Within harmonic transition-state theory on rev-vdW-DF2, the reaction Rh(EtCp)(cod)* → Rh(cyclo[CH2CH2CHCHCH2CHCHCH])(EtCp)* + H* on Rh(211) precovered with 1.1 (EtCp) per nm² (1.78 nm² cell, cod: 1,5-cyclooctadiene) (remark: this method missed its lab check on clean surfaces' barriers; may be too fast, as any rise to the separated fragments isn't counted) is found to have a log10(reaction probability per collision from the gas) at 300 °C, site blocking by the layer ignored of 0.0.
Within harmonic transition-state theory on r2SCAN+rVV10//rev-vdW-DF2, O₃(a) → O₂(a) + O(a) on the Ir(111) surface with a preadsorbed oxygen density of 9.7 atoms/nm² (A = 1.03 nm²) (remark: the same calculation in rev-vdW-DF2 missed its lab check on clean surfaces' barriers; the layer rearranges into a higher form than its reference, and a lower one may exist; the search may have missed a lower arrangement of the layer; the barrier may be too low, as DFT didn't follow the whole path; any barrier to entering the layer is left out) is found to have a log10(reaction probability per collision from the gas) at 300 °C, site blocking by the layer ignored of 0.0.
Within harmonic transition-state theory on RPBE//rev-vdW-DF2, the reaction HCOOH* → HCOO* + H* on Mo(321) precovered with 7.2 Cl per nm² (1.11 nm² cell) (remark: any barrier to entering the layer is left out) is found to have a log10(reaction probability per collision from the gas) at 300 °C, site blocking by the layer ignored of -8.2.
the elementary step SiH₃Cl* → SiH₂Cl* + H* on the EtCp-precovered (3.4 per nm²) Si-terminated CoSi₂(111) surface (A = 1.49 nm²) was studied in harmonic transition-state theory on RPBE//rev-vdW-DF2 (remark: the layer has a lower arrangement that the search missed; DFT didn't follow the whole path), where its log10(reaction probability per collision from the gas) at 300 °C, site blocking by the layer ignored equals -23.6.
Within harmonic transition-state theory on RPBE//rev-vdW-DF2, the dissociation of adsorbed HCOOH into CHOH* and O* on Ru(10-15) bearing 1.2 2,4-dimethylpentadienyl per nm² (1.69 nm² cell, dmpd: 2,4-dimethylpentadienyl) (remark: any barrier to entering the layer is left out) is found to have a log10(reaction probability per collision from the gas) at 300 °C, site blocking by the layer ignored of -7.4.
Within harmonic transition-state theory on RPBE//rev-vdW-DF2, the reaction Si3H8* → SiH3SiH2* + SiH3* on Ru/Si-terminated CsCl-type RuSi(110) precovered with 14.4 Si per nm² (0.97 nm² cell) is found to have a reactive sticking coefficient at 300 °C (log10) of -19.3.
the reaction Sc(Me-amd)Cp2* → Sc(cyclo[CCHCHCHCH])(Me-amd)(Cp)* + H* on Al/Sc-terminated Al3Sc(111) precovered with 2.5 CH3CH(CH2)CH3 per nm² (2.03 nm² cell, Me-amd: N,N'-dimethylacetamidinate) was studied in harmonic transition-state theory on RPBE//rev-vdW-DF2 (remark: any barrier to entering the layer is left out; may be too fast, as any rise to the separated fragments isn't counted), where its log10(reaction probability per collision from the gas) at 300 °C, site blocking by the layer ignored equals -29.0.
Within harmonic transition-state theory on optB88-vdW//rev-vdW-DF2, the reaction SiH2Cl2* → SiH2Cl* + Cl* on Si-terminated PtSi(011) (axes b < a < c) precovered with 6.3 Cl per nm² (A = 1.58 nm²) (remark: the same calculation in rev-vdW-DF2 missed its lab check on clean surfaces' barriers; the barrier may be too high, as the path starts above the reactants' lowest state; the surface itself rearranges; the layer rearranges into a higher form than its reference, and a lower one may exist) is found to have a log10(reaction probability per collision from the gas) at 300 °C, site blocking by the layer ignored of -21.2.
the reaction Cu(hfac)(cod)* → Cu(cyclo[CCH2CH2CHCHCH2CH2CH])(hfac)* + H* on Al-terminated θ-CuAl2(001) (cod: 1,5-cyclooctadiene, hfac: hexafluoroacetylacetonate) was studied in harmonic transition-state theory on RPBE//rev-vdW-DF2 (remark: a lower path, on which other bonds change too, may exist; it probably has a faster way to split), where its reactive sticking coefficient at 300 °C (log10) equals -12.0.
the reaction Ru(dmbd)(CO)3* → Ru(CH3C(CH2)C(CH2)CH2)(CO)3* + H* on Al-terminated RuAl(100) precovered with 14.9 Al per nm² (1.61 nm² cell, dmbd: 2,3-dimethylbutadiene) was studied in harmonic transition-state theory on optB88-vdW//rev-vdW-DF2 (remark: the same calculation in rev-vdW-DF2 missed its lab check on clean surfaces' barriers; the barrier may be far too high, as the path may not begin at the reactant's lowest pose; the layer is metastable; DFT didn't follow the whole path; may be too fast, as any rise to the separated fragments isn't counted), where its reactive sticking coefficient at 300 °C (log10) equals -0.1.
the reaction MoCl4* → MoCl3* + Cl* on Si-terminated Mo3Si(110) precovered with 14.8 H per nm² (1.35 nm² cell) was studied in harmonic transition-state theory on optB88-vdW//rev-vdW-DF2 (remark: the same calculation in rev-vdW-DF2 missed its lab check on clean surfaces' barriers; the saddle has no imaginary mode on a rigid slab; the layer rearranges into a higher form than its reference, and a lower one may exist; may be too fast, as any rise to the separated fragments isn't counted), where its log10(reaction probability per collision from the gas) at 300 °C, site blocking by the layer ignored equals 0.0.
the reaction Ni(iPr-dad)2* → Ni(CH3CH(CH3)NCHCHNC(CH3)CH3)(iPr-dad)* + H* on Ni/Si-terminated NiSi(111) precovered with 2.6 H per nm² (1.54 nm² cell, iPr-dad: 1,4-diisopropyl-1,4-diazabutadiene) was studied in harmonic transition-state theory on rev-vdW-DF2 (remark: this method missed its lab check on clean surfaces' barriers; any barrier to entering the layer is left out; may be too fast, as any rise to the separated fragments isn't counted), where its log10(reaction probability per collision from the gas) at 300 °C, site blocking by the layer ignored equals 0.0.
the reaction SiH2I2* → SiHI2* + H* on Si-terminated NiSi2(111) precovered with 7.8 CO per nm² (1.15 nm² cell) was studied in harmonic transition-state theory on rev-vdW-DF2 (remark: this method missed its lab check on clean surfaces' barriers; the layer has a lower arrangement that the search missed; the surface itself rearranges; counts from the reactant's rearranged layer; the top may be too high, as its layer is in a higher form than the reactant's; the layer is metastable), where its log10(reaction probability per collision from the gas) at 300 °C, site blocking by the layer ignored equals -8.7.
Within harmonic transition-state theory on RPBE//rev-vdW-DF2, the reaction NiCp(NO)* → Ni(cyclo[CCHCHCHCH])(NO)* + H* on Al/Ni-terminated NiAl(110) precovered with 3.0 (Cp) per nm² (A = 1.64 nm²) (remark: any barrier to entering the layer is left out; may be too fast, as any rise to the separated fragments isn't counted) is found to have a log10(reaction probability per collision from the gas) at 300 °C, site blocking by the layer ignored of -25.7.
the reaction CoCp(CO)2* → CoCp(CO)* + CO* on Co/Si-terminated CoSi(100) precovered with 6.4 Cl per nm² (1.56 nm² cell) was studied in harmonic transition-state theory on rev-vdW-DF2 (remark: this method missed its lab check on clean surfaces' barriers; the barrier may be too high, as the path starts above the reactants' lowest state; any barrier to entering the layer is left out; may be too fast, as any rise to the separated fragments isn't counted), where its log10(reaction probability per collision from the gas) at 300 °C, site blocking by the layer ignored equals -3.6.
the dissociation of adsorbed MoO₂Cl₂ into adsorbed MoO₂Cl and Cl on H-covered, Si-terminated tetragonal MoSi₂(112) (7.3 H nm⁻²) (A = 1.24 nm²) was studied in harmonic transition-state theory on optB88-vdW//rev-vdW-DF2 (remark: the same calculation in rev-vdW-DF2 missed its lab check on clean surfaces' barriers; the surface itself rearranges; the layer rearranges into a higher form than its reference, and a lower one may exist; may be too fast, as any rise to the separated fragments isn't counted), where its log10(reaction probability per collision from the gas) at 300 °C, site blocking by the layer ignored equals 0.0.
the reaction Si2H6* → 2 SiH3* on Si-terminated TaSi2(10-12) precovered with 15.7 F per nm² (1.53 nm² cell) was studied in harmonic transition-state theory on rev-vdW-DF2 (remark: this method missed its lab check on clean surfaces' barriers; the layer has a lower arrangement that the search missed; the barrier may be too high, as the path starts above the reactants' lowest state; the surface itself rearranges; counts from the reactant's rearranged layer; the top may be too high, as its layer is in a higher form than the reactant's; the search may have missed a lower arrangement of the layer; may include a further rebuilding of the surface; a lower path, on which other bonds change too, may exist), where its log10(reaction probability per collision from the gas) at 300 °C, site blocking by the layer ignored equals -16.3.